First-principles data

With HSE06, we obtain for ZnSeO3·H2O (P21/c) a calculated band-gap energy of 5.90 eV. With r2SCAN + spin-orbit coupling, we obtain for LiAg₂PO₄ (I-4) a spin-orbit-induced spin splitting in the valence band of 23 meV and a spin-splitting energy ΔE (CB) of 0.00 meV. Calculations on Sr₂YGaS₅ (Cmc2₁) with r2SCAN yield a mean atoms-in-molecules (AIM) basin volume for Sr of 18.8 Å³, a mean atoms-in-molecules (AIM) basin volume for Y of 14.3 Å³, a mean atoms-in-molecules (AIM) basin volume for Ga of 12.5 Å³ and a mean atoms-in-molecules (AIM) basin volume for S of 30.4 Å³. With r2SCAN, we obtain for Ti₄SiN₂ (Cmcm) an optical dielectric constant (real part, 633 nm) of -1.8 and an ε″(633 nm) of 19. Calculations on Sr₂AuGa₃ (P-6m2) with r2SCAN yield an unscreened intraband plasma energy of 4.28 eV, a lowest of the three principal unscreened plasma energies of 2.78 eV, an energy of the lowest plasmon mode of 11.44 eV, a percentage of solar radiation absorbed by an opaque slab of 45 %, a luminous transmittance T_lum for a 10 nm thin film of 24 % and a hyperbolic bandwidth of 0.00 eV. Calculations on KNiUTe3 (Cmcm) with HSE06 yield a calculated E_g (direct) of 1.15 eV. With r2SCAN, we obtain for Y₆As₅Se (C2/m) a heat of formation of -1.90 eV atom⁻¹. With r2SCAN, we obtain for ScZrFeRh (P4mm) a ⟨q_Bader⟩(Sc) of 1.50 e, a ⟨q_Bader⟩(Zr) of 1.40 e, a ⟨q_Bader⟩(Fe) of -1.32 e and a ⟨q_Bader⟩(Rh) of -1.57 e. With r2SCAN, we obtain for Ca₃Pt₄Si₄ (Immm) a ⟨q_Bader⟩(Ca) of 1.45 e, a ⟨q_Bader⟩(Pt) of -1.94 e and a ⟨q_Bader⟩(Si) of 0.85 e. With r2SCAN, we obtain for BaRhZn₂Ge (P4/mmm) a 4s orbital population per Ge atom (occupied states) of 1.6, an occupied Ge 4s band center relative to the Fermi level of -8.83 eV, a 4p orbital population per Ge atom (occupied states) of 3.4 and an occupied Ge 4p band center relative to the Fermi level of -2.81 eV. Calculations on Hf₂TiN₃ (Immm) with r2SCAN (remark: metallic, and in good metals electrons carry most of the heat) yield a B/G ratio of 1.52, a v_l of 6.61 km/s, a transverse elastic wave velocity v_t of 3.91 km/s, a mean sound velocity v_m of 4.33 km/s, a Debye temp. of 580 K and a κ_ph,min of 1.6 W m-1 K-1. With r2SCAN, we obtain for KBa4B3N6 (Im-3m) a convex hull distance ΔE_hull of 0.0 meV/atom, a cohesive energy per atom of 5.17 eV atom⁻¹ and a ρ of 4.49 g cm⁻³. Calculations on the 189Os Mössbauer parameters of Cs₅OsO₆ (C2/m) with r2SCAN yield an isomer shift δ at the Os site referred to the iridium-189 source of -1.61 mm/s. With r2SCAN, we obtain for CuHfTiS₄ (Imma) a calculated E_g (with SOC) of 0.00 eV. Calculations on YAg(SO4)2 (P21/m) with r2SCAN yield a hole effective mass along the b axis of 0.85 m_0 and an effective mass of holes in the a direction of 4.7 m_0. Calculations on NiPt₂Zn₃ (P4/mmm) with r2SCAN yield an intraband plasma frequency of 6.66 eV, a Fermi-surface rms average of v_F of 9.81 ×10⁵ m/s, a ρ_0λ product of 11.4 ×10⁻¹⁶ Ω m², a min. plasma freq. of 6.24 eV, a maximum plasma energy ħω_p of 7.42 eV and a ρ × λ (best axis) of 9.52 ×10⁻¹⁶ Ω m².